Computed values

crystal  symmetry  system  functional  remark  result  experiment
NbTaC₂  Pmm2  neutral niobium on the tantalum site (NbTa), simulation box of 32 atoms  DFT-PBEsol  -  mean density of states in a window of roughly ±0.4 eV centred on E_F 0.739 states/eV per atom  -
Ga₂InAlO₆  R3  -  HSE06@PBE  -  calculated band gap E_g 4.37 eV  -
TiSi  Fm-3m  (110) surface, 9.0 Å film  DFT (r2SCAN)  -  mean density of states in a window of roughly ±0.2 eV centred on E_F 0.596 states/eV per atom  -
InCo₂Sb (1 0 0) surface  C2/m  12.1 Å thick layer  DFT-PBE  -  E_vac − E_F 3.99 eV  -
InAlAsSb  P3m1  (11-20) surface, 10.8 Å film  DFT-PBEsol  -  calculated smallest direct gap 0.894 eV  -
HfWO5  Pm  N substituting for O (site 4 of 5), 2.86% N  DFT (r2SCAN)  doubtful: the cells may differ in a second way, such as a distortion that only some of them made, so their differences needn't come from the stated change  unit cell dimension a 3.873 Å; unit cell dimension b 3.875 Å; lattice constant c 6.533 Å; ⟨d⟩ from the doped site to its 3 NNs 2.069 Å; relative change in volume per atom 2.055 %  -
Sn₄S₅Te₂Se  Cm  -  r2SCAN+SOC  -  mean density of states in a window of roughly ±0.4 eV centred on E_F 0.112 states/eV per atom  -
Au  Fm-3m  (001) surface, 8.2 Å film  PET-OMAD-S (machine-learned potential)  -  surface energy 1.21 J/m^2  Au (fcc, Fm-3m): mean surface energy 1.4 J/m²